At the r²SCAN+rVV10//rev-vdW-DF2 level, the reaction Ru(CH3)Cp(CO)2* → Ru(CH3)Cp(CO)* + CO* on Ru(0001) precovered with 6.3 CH3 per nm² (A = 1.59 nm²) (remark: the same calculation in rev-vdW-DF2 missed its lab check on clean surfaces' barriers; the layer rearranges into a higher form than its reference, and a lower one may exist; the search may have missed a lower arrangement of the layer) shows an activation barrier from the adsorbed reactant of 0.33 eV and an energy of the transition state less that on the clean surface, both relative to the gas of 1.84 eV.

At the RPBE//rev-vdW-DF2 level, CH3OH* dissociation to CH3O* + H* on CH2CHCHCH2/Mo(110) with 1.8 CH2CHCHCH2 species/nm² (A = 1.12 nm²) (remark: the layer has a lower arrangement that the search missed) shows an activation barrier from the adsorbed reactant of 0.26 eV, a reverse activation barrier from the separately adsorbed products of 1.69 eV and an energy of the transition state less that on the clean surface, both relative to the gas of 0.08 eV.

At the r²SCAN+rVV10//rev-vdW-DF2 level, the reaction Rh(C2H4)2(Cp)* → Rh(C2H4)2* + (Cp)* on Rh(211) precovered with 1.7 (Cp) per nm² (A = 1.78 nm²) (remark: the same calculation in rev-vdW-DF2 missed its lab check on clean surfaces' barriers; the layer rearranges into a higher form than its reference, and a lower one may exist; an adsorbate's ring lies on the surface, and has nearly left its metal; an adsorbed state may be short-lived; the saddle has no imaginary mode on a rigid slab; the search may have missed a lower arrangement of the layer; the saddle is mainly another motion than the bond's breaking; the slab's lower magnetic state isn't used) shows an activation barrier from the adsorbed reactant of 0.37 eV.

According to RPBE//rev-vdW-DF2, the reaction CHCHC* → CHC* + CH* on Ir(100) has an activation barrier from the adsorbed reactant of 1.05 eV.